Relaxed structures from a DFT study of interstitial N at the perfect basal screw dislocation in GaN (P63mc)

They can include metastable forms and reference structures, such as a clean host or a free molecule. Learned potentials proposed many of the starting structures, and made any amorphous part.

The defect in the dipole's cell (Ga288N289, charge +2, net moment 1 μB), relaxed in r2SCAN:
577
Lattice="16.6421 -15.5336 1.5917 16.5744 15.5336 -1.592 0 0 12.7345" pbc="T T T"
N 23.257 7.497 -0.713
Ga 10.365 8.081 -0.624
Ga 23.195 5.609 -0.538
N 12.207 7.453 -0.465
Ga 21.407 8.127 -0.482
N 21.43 10.059 -0.492
Ga 12.209 10.666 -0.51
Ga 12.224 5.5 -0.389
N 17.74 7.451 -0.366
Ga 15.896 8.09 -0.375
N 15.899 10.04 -0.414
Ga 17.736 10.681 -0.399
N 17.732 12.63 -0.354
Ga 15.893 13.263 -0.351
N 21.449 4.849 -0.267
N 15.916 4.858 -0.252
N 26.158 2.253 -0.18
Ga 24.478 3.096 -0.153
Ga 17.743 5.503 -0.229
N 12.208 2.264 -0.136
Ga 29.754 2.913 -0.065
N 17.739 2.267 0.047
Ga 15.898 2.909 -0.045
N 15.921 -0.321 0.204
Ga 12.233 0.319 0.211
Ga 17.748 0.314 0.235
N 3.862 2.271 0.165
Ga 21.428 2.911 0.211
Ga 15.92 -2.272 0.336
N 12.24 -2.915 0.394
N 17.761 -2.908 0.384
N 10.421 -0.323 0.385
N 21.429 -0.344 0.4
Ga 10.407 -2.264 0.524
Ga 21.436 -2.297 0.519
Ga 26.107 5.543 0.465
N 10.4 -5.498 0.606
Ga 7.615 2.902 0.551
N 7.619 4.851 0.605
Ga 23.305 -4.859 0.696
N 23.295 -2.888 0.716
Ga 23.25 0.232 0.677
N 23.185 2.162 0.813
N 24.318 4.823 0.824
N 27.008 -5.494 0.927
Ga 6.699 -4.842 0.927
N 6.689 -2.896 0.948
Ga 24.219 8.09 0.869
Ga 27.011 -2.293 0.997
Ga 9.447 5.487 0.974
N 9.432 7.442 0.955
N 28.847 -2.914 1.14
N 27.019 -0.339 1.064
N 20.504 7.442 1.13
Ga 13.135 8.084 1.134
N 13.136 10.035 1.091
Ga 20.502 10.681 1.121
Ga 4.851 -2.27 1.155
N 13.155 4.858 1.23
N 14.976 7.45 1.217
Ga 18.658 8.092 1.216
N 18.666 10.039 1.186
Ga 14.976 10.672 1.177
N 14.972 12.622 1.229
Ga 18.657 13.266 1.245
Ga 6.644 0.348 1.292
Ga 28.857 0.302 1.262
N 9.395 2.25 1.264
Ga 14.986 5.5 1.319
Ga 20.5 5.5 1.319
N 4.835 -0.322 1.354
N 32.529 -0.319 1.355
Ga 1.148 0.325 1.413
Ga 13.138 2.911 1.448
N 18.678 4.852 1.375
N 28.867 2.251 1.513
Ga 27.084 2.923 1.476
N 15.003 -13.266 1.57
N 14.973 2.268 1.554
Ga 18.638 2.903 1.641
Ga 18.686 -12.615 1.677
N 13.176 -10.678 1.818
Ga 15.021 -10.032 1.812
N 13.166 -0.323 1.818
Ga 14.99 0.317 1.777
N 20.458 2.246 1.774
Ga 4.798 2.922 1.801
N 18.703 -10.665 1.852
N 15.004 -8.084 1.937
N 15.001 -2.911 1.937
N 18.663 -0.335 1.855
Ga 20.539 -10.026 1.97
Ga 13.17 -7.443 1.982
Ga 18.692 -7.447 1.99
N 13.165 -5.499 2.04
N 18.689 -5.497 2.014
Ga 15.006 -4.859 1.984
Ga 13.163 -2.271 1.964
Ga 18.672 -2.286 1.981
Ga 9.441 0.322 1.967
Ga 20.486 0.293 1.955
N 6.589 2.236 2.004
N 27.033 4.837 1.987
N 9.479 -8.065 2.142
N 20.533 -8.076 2.093
Ga 20.529 -4.878 2.11
N 20.513 -2.927 2.098
Ga 9.475 -4.856 2.224
N 9.46 -2.911 2.153
Ga 6.667 5.483 2.187
Ga 24.235 -7.459 2.313
N 24.237 -5.497 2.304
Ga 24.233 -2.304 2.339
N 24.238 -0.332 2.303
Ga 24.213 2.513 2.433
N 7.634 -5.502 2.495
Ga 26.079 -4.875 2.511
Ga 7.638 -2.257 2.531
N 23.287 7.36 2.47
N 26.071 -2.915 2.568
N 10.395 4.85 2.61
Ga 23.299 5.403 2.629
Ga 10.366 8.073 2.562
N 3.921 -2.906 2.749
N 7.68 -0.316 2.74
Ga 26.095 0.243 2.657
N 12.208 7.45 2.72
Ga 21.445 8.067 2.696
N 21.444 10.018 2.689
Ga 12.209 10.662 2.676
Ga 29.776 -2.283 2.754
Ga 12.223 5.498 2.794
N 17.74 7.447 2.815
Ga 15.897 8.087 2.807
N 15.9 10.037 2.771
Ga 17.738 10.675 2.784
N 17.734 12.624 2.83
Ga 15.896 13.259 2.835
N 29.776 -0.33 2.851
N 26.033 2.217 2.918
Ga 10.382 2.907 2.856
N 21.471 4.802 2.9
N 15.913 4.857 2.931
N 2.075 -0.319 2.984
Ga 3.902 0.336 2.991
Ga 31.613 0.313 2.961
N 12.207 2.263 3.047
Ga 17.742 5.5 2.95
Ga 15.885 2.908 3.141
Ga 29.79 2.913 3.134
N 17.761 -13.264 3.24
Ga 15.937 -12.622 3.192
N 17.715 2.263 3.236
N 3.864 2.27 3.348
N 15.941 -10.673 3.389
Ga 17.78 -10.03 3.447
N 15.91 -0.325 3.39
Ga 12.233 0.317 3.394
Ga 17.735 0.311 3.421
Ga 21.377 2.869 3.365
Ga 12.283 -10.023 3.457
Ga 15.932 -7.444 3.535
Ga 15.916 -2.274 3.521
N 21.469 -10.66 3.564
N 12.249 -8.08 3.58
N 17.768 -8.082 3.57
N 15.926 -5.496 3.576
Ga 12.246 -4.859 3.643
Ga 17.765 -4.864 3.6
N 12.241 -2.916 3.577
N 17.756 -2.914 3.574
N 21.406 -0.373 3.585
N 10.421 -0.326 3.568
Ga 21.464 -7.454 3.706
Ga 10.418 -7.441 3.734
N 21.463 -5.499 3.718
Ga 10.408 -2.268 3.708
Ga 21.427 -2.319 3.703
Ga 7.615 2.902 3.736
Ga 26.068 5.482 3.681
N 10.405 -5.5 3.8
N 7.619 4.851 3.79
N 23.303 -8.095 3.883
Ga 23.301 -4.876 3.885
N 23.285 -2.915 3.91
Ga 23.228 0.182 3.877
N 23.128 2.127 3.869
Ga 24.211 8.062 4.037
N 27.01 -5.505 4.116
Ga 6.701 -4.85 4.11
N 6.689 -2.903 4.132
N 9.433 7.441 4.143
Ga 27.011 -2.296 4.19
N 24.28 4.751 4.229
Ga 9.448 5.486 4.16
N 28.846 -2.918 4.326
Ga 4.853 -2.271 4.338
N 27.016 -0.335 4.257
N 20.508 7.432 4.306
Ga 13.133 8.085 4.318
N 13.134 10.037 4.278
Ga 20.506 10.672 4.293
Ga 28.852 0.3 4.444
N 9.396 2.25 4.448
N 13.151 4.857 4.414
N 14.974 7.451 4.4
Ga 18.663 8.086 4.392
N 18.668 10.034 4.368
Ga 14.974 10.672 4.36
N 14.969 12.623 4.413
Ga 18.659 13.263 4.427
N 4.836 -0.323 4.538
N 32.535 -0.324 4.542
Ga 6.644 0.348 4.476
Ga 14.981 5.5 4.501
Ga 20.513 5.491 4.483
Ga 1.153 0.322 4.598
Ga 13.133 2.91 4.634
Ga 27.04 2.927 4.632
N 18.681 4.853 4.552
N 14.965 2.268 4.742
N 28.834 2.255 4.674
N 15.027 -13.273 4.765
Ga 18.626 2.905 4.819
Ga 18.688 -12.615 4.86
N 13.206 -10.679 5.012
N 18.704 -10.665 5.034
Ga 15.038 -10.028 5
N 13.163 -0.324 5.004
N 18.658 -0.334 5.04
Ga 14.987 0.317 4.963
N 20.442 2.252 4.957
Ga 4.798 2.922 4.985
N 15.014 -8.082 5.125
N 15.001 -2.91 5.124
Ga 13.163 -2.271 5.148
Ga 9.442 0.321 5.15
Ga 20.479 0.3 5.137
Ga 20.54 -10.026 5.154
Ga 13.182 -7.437 5.169
Ga 18.693 -7.446 5.174
N 13.17 -5.495 5.226
N 18.69 -5.496 5.2
Ga 15.009 -4.857 5.169
Ga 18.672 -2.284 5.166
N 6.59 2.236 5.188
N 27.054 4.836 5.179
N 9.47 -8.104 5.328
N 20.533 -8.077 5.28
Ga 20.529 -4.874 5.301
N 9.459 -2.911 5.338
N 20.513 -2.923 5.297
Ga 24.22 2.87 5.289
Ga 9.471 -4.857 5.407
Ga 6.667 5.484 5.371
Ga 24.235 -7.46 5.5
N 24.237 -5.499 5.494
Ga 24.233 -2.308 5.523
N 24.237 -0.356 5.47
N 7.634 -5.52 5.671
Ga 26.079 -4.877 5.696
Ga 7.638 -2.256 5.713
N 23.266 7.429 5.667
Ga 10.366 8.079 5.748
N 26.07 -2.92 5.753
Ga 26.053 0.305 5.823
N 10.395 4.85 5.795
Ga 23.27 5.497 5.809
N 3.923 -2.913 5.928
Ga 29.775 -2.281 5.937
N 7.681 -0.316 5.922
N 12.207 7.452 5.905
Ga 21.426 8.091 5.875
N 21.436 10.035 5.873
Ga 12.205 10.67 5.859
N 29.775 -0.326 6.031
Ga 10.382 2.907 6.042
Ga 12.223 5.499 5.979
N 17.737 7.451 5.994
Ga 15.894 8.09 5.988
N 15.899 10.039 5.954
Ga 17.737 10.678 5.963
N 17.732 12.627 6.012
Ga 15.894 13.262 6.017
Ga 31.613 0.314 6.142
N 25.972 2.27 6.062
N 21.454 4.845 6.089
N 15.907 4.858 6.111
Ga 17.733 5.504 6.122
N 2.077 -0.321 6.17
Ga 3.903 0.336 6.175
N 12.207 2.264 6.234
Ga 15.881 2.91 6.325
Ga 29.785 2.918 6.3
N 17.771 -13.266 6.426
Ga 15.952 -12.621 6.38
N 17.712 2.265 6.42
N 3.865 2.269 6.534
Ga 21.399 2.907 6.508
N 15.955 -10.672 6.577
Ga 12.293 -10.019 6.632
Ga 17.789 -10.026 6.633
N 15.912 -0.322 6.577
Ga 12.233 0.318 6.58
Ga 17.737 0.314 6.606
N 21.469 -10.66 6.748
Ga 15.938 -7.44 6.722
Ga 15.917 -2.271 6.707
N 12.251 -8.076 6.763
N 17.773 -8.078 6.757
N 15.93 -5.492 6.762
Ga 12.246 -4.857 6.825
Ga 17.769 -4.858 6.787
N 12.241 -2.914 6.762
N 17.758 -2.907 6.763
N 10.421 -0.324 6.752
N 21.432 -0.331 6.761
N 23.198 2.244 6.827
Ga 26.073 5.519 6.833
Ga 10.415 -7.441 6.905
Ga 21.465 -7.447 6.892
N 21.466 -5.49 6.906
Ga 10.407 -2.266 6.89
Ga 21.443 -2.283 6.885
Ga 7.615 2.902 6.92
N 10.405 -5.499 6.98
Ga 23.252 0.303 6.983
N 7.619 4.851 6.974
N 23.302 -8.093 7.069
Ga 23.304 -4.862 7.073
N 23.29 -2.899 7.102
Ga 24.21 8.105 7.216
N 27.008 -5.498 7.304
Ga 6.699 -4.851 7.284
N 6.69 -2.902 7.312
Ga 9.447 5.488 7.344
N 9.432 7.443 7.326
Ga 27.003 -2.269 7.363
N 27 -0.305 7.42
N 24.277 4.848 7.404
N 28.837 -2.907 7.509
Ga 4.853 -2.273 7.518
N 20.49 7.461 7.488
Ga 13.133 8.089 7.501
N 13.133 10.042 7.46
Ga 14.973 10.675 7.544
Ga 20.498 10.684 7.475
Ga 28.845 0.305 7.618
N 9.395 2.251 7.633
N 13.154 4.859 7.599
Ga 20.462 5.526 7.642
N 14.975 7.453 7.584
Ga 18.646 8.1 7.575
N 18.66 10.045 7.552
N 14.965 12.627 7.596
Ga 18.656 13.267 7.61
N 4.837 -0.324 7.721
N 32.531 -0.321 7.726
Ga 6.644 0.348 7.659
N 18.655 4.858 7.728
Ga 14.984 5.502 7.686
Ga 1.15 0.324 7.781
N 28.845 2.259 7.843
Ga 13.136 2.913 7.82
Ga 27.065 2.938 7.768
N 15.022 -13.27 7.94
N 14.971 2.271 7.931
Ga 18.69 -12.615 8.047
Ga 18.627 2.912 7.99
Ga 14.989 0.321 8.149
N 20.467 2.275 8.113
N 13.215 -10.676 8.189
N 18.707 -10.664 8.221
Ga 15.045 -10.026 8.182
N 13.165 -0.322 8.188
N 18.68 -0.317 8.225
Ga 4.799 2.924 8.169
Ga 24.305 2.977 8.21
Ga 20.541 -10.024 8.339
N 15.014 -8.079 8.308
N 15.001 -2.907 8.309
Ga 13.162 -2.269 8.333
Ga 9.442 0.323 8.334
Ga 20.504 0.325 8.314
N 27.062 4.85 8.321
Ga 13.182 -7.433 8.35
Ga 18.698 -7.438 8.359
N 13.17 -5.492 8.41
N 18.699 -5.485 8.385
Ga 15.009 -4.854 8.353
Ga 18.681 -2.27 8.35
N 6.589 2.236 8.373
N 9.465 -8.078 8.504
N 20.535 -8.074 8.464
Ga 20.537 -4.851 8.485
N 9.461 -2.905 8.521
N 20.528 -2.888 8.484
Ga 9.474 -4.849 8.588
N 24.216 -0.248 8.64
Ga 6.667 5.486 8.554
Ga 24.237 -7.453 8.684
N 24.239 -5.492 8.677
Ga 24.223 -2.24 8.699
N 23.247 7.476 8.84
N 7.635 -5.49 8.857
Ga 26.074 -4.852 8.876
N 26.056 -2.884 8.93
Ga 7.637 -2.255 8.894
Ga 23.184 5.568 8.886
Ga 10.365 8.085 8.928
Ga 26.057 0.351 8.991
N 10.396 4.851 8.978
Ga 12.203 10.676 9.041
N 3.92 -2.904 9.11
Ga 29.77 -2.273 9.119
N 7.681 -0.315 9.105
N 12.206 7.455 9.087
Ga 21.402 8.116 9.062
N 15.898 10.041 9.137
N 21.428 10.053 9.058
Ga 17.734 10.684 9.149
N 29.764 -0.317 9.212
N 25.975 2.308 9.193
Ga 10.382 2.909 9.225
Ga 12.223 5.502 9.162
N 17.738 7.453 9.182
Ga 15.894 8.092 9.174
N 17.731 12.632 9.196
Ga 15.892 13.265 9.2
Ga 31.605 0.317 9.324
N 15.914 4.86 9.299
N 21.394 4.907 9.25
Ga 17.739 5.506 9.316
N 2.074 -0.318 9.352
Ga 3.902 0.337 9.357
N 12.207 2.266 9.418
Ga 15.897 2.912 9.513
Ga 29.765 2.919 9.489
N 17.763 -13.264 9.609
Ga 15.941 -12.619 9.563
N 17.742 2.275 9.611
N 3.862 2.271 9.716
Ga 21.326 2.999 9.658
N 15.952 -10.671 9.763
Ga 12.307 -10.012 9.802
Ga 17.786 -10.025 9.817
N 15.922 -0.317 9.758
Ga 12.233 0.32 9.764
Ga 17.748 0.322 9.789
N 21.469 -10.659 9.932
N 12.247 -8.072 9.944
N 17.773 -8.076 9.938
Ga 15.937 -7.438 9.906
N 15.931 -5.49 9.945
N 12.24 -2.914 9.946
N 17.761 -2.901 9.942
Ga 15.92 -2.268 9.889
N 10.421 -0.321 9.936
N 23.279 2.603 9.894
Ga 12.246 -4.857 10.01
Ga 17.769 -4.854 9.969
N 21.489 -0.255 9.95
Ga 26.112 5.508 9.95
Ga 10.412 -7.436 10.082
Ga 21.467 -7.444 10.073
N 21.472 -5.486 10.083
Ga 10.408 -2.261 10.074
Ga 21.463 -2.245 10.071
Ga 7.615 2.903 10.103
N 10.403 -5.498 10.165
Ga 23.307 -4.849 10.249
Ga 23.311 0.389 10.203
N 7.62 4.852 10.156
N 23.303 -8.091 10.251
N 23.298 -2.878 10.274
Ga 24.198 8.119 10.396
N 27.005 -5.489 10.48
Ga 6.694 -4.837 10.47
N 6.687 -2.892 10.497
Ga 26.999 -2.252 10.541
N 24.081 4.82 10.473
Ga 9.447 5.489 10.525
N 9.432 7.445 10.506
N 26.988 -0.281 10.602
N 13.134 10.041 10.639
N 28.832 -2.899 10.69
Ga 4.85 -2.266 10.702
N 20.493 7.469 10.688
Ga 13.134 8.088 10.683
N 18.66 10.047 10.736
Ga 14.973 10.676 10.727
Ga 20.495 10.694 10.664
Ga 6.644 0.349 10.842
Ga 28.838 0.319 10.802
N 9.394 2.251 10.816
N 23.833 3.484 10.805
N 13.155 4.86 10.782
N 14.976 7.453 10.769
Ga 18.646 8.102 10.765
N 14.966 12.628 10.779
Ga 18.654 13.27 10.795
N 4.835 -0.32 10.904
N 32.528 -0.318 10.906
Ga 26.978 2.919 10.944
N 18.677 4.858 10.925
Ga 14.986 5.502 10.871
Ga 20.483 5.535 10.867
Ga 1.147 0.326 10.963
N 28.801 2.272 11.026
Ga 13.139 2.913 11.001
N 15.008 -13.267 11.125
N 14.974 2.271 11.109
Ga 18.686 -12.614 11.229
Ga 18.667 2.912 11.193
Ga 14.991 0.32 11.33
N 20.544 2.29 11.316
N 13.199 -10.674 11.373
N 18.704 -10.664 11.404
Ga 15.035 -10.027 11.367
N 13.167 -0.322 11.37
N 18.691 -0.314 11.402
Ga 4.797 2.923 11.352
Ga 20.54 -10.023 11.522
N 15.01 -8.08 11.49
Ga 13.177 -7.437 11.536
Ga 18.696 -7.44 11.542
Ga 15.008 -4.855 11.536
N 15.001 -2.908 11.49
Ga 13.163 -2.269 11.516
Ga 18.684 -2.271 11.529
Ga 9.441 0.324 11.518
Ga 20.514 0.328 11.506
N 26.986 4.84 11.493
N 20.534 -8.074 11.644
N 13.169 -5.495 11.594
N 18.697 -5.488 11.565
N 20.528 -2.898 11.642
N 6.589 2.238 11.555
N 9.439 -8.103 11.681
Ga 20.535 -4.857 11.657
N 9.46 -2.901 11.703
Ga 6.666 5.485 11.737
Ga 9.473 -4.841 11.77
N 24.232 -0.247 11.826
Ga 24.236 -7.452 11.864
N 24.238 -5.489 11.854
Ga 24.228 -2.252 11.874
N 7.634 -5.482 12.039
Ga 26.075 -4.855 12.056
N 26.061 -2.886 12.11
Ga 7.636 -2.252 12.08
Ga 26.082 0.313 12.217
N 10.396 4.851 12.16
N 3.919 -2.897 12.296
Ga 29.771 -2.273 12.3
N 7.679 -0.313 12.29
N 29.765 -0.316 12.391
Ga 10.382 2.908 12.407
N 2.073 -0.315 12.535
Ga 3.901 0.337 12.542
Ga 31.606 0.319 12.507
Ga 15.936 -12.619 12.745
N 17.76 -13.263 12.791
N 15.945 -10.672 12.946
Ga 12.266 -10.032 12.984
Ga 17.781 -10.028 13
N 21.469 -10.659 13.115
N 12.234 -8.086 13.122
N 17.769 -8.079 13.119
Ga 15.933 -7.442 13.088
N 15.929 -5.494 13.127
Ga 17.768 -4.86 13.15
Ga 12.244 -4.858 13.192
Ga 10.406 -7.438 13.267
Ga 21.466 -7.448 13.254
N 21.468 -5.49 13.263
N 23.302 -8.092 13.431
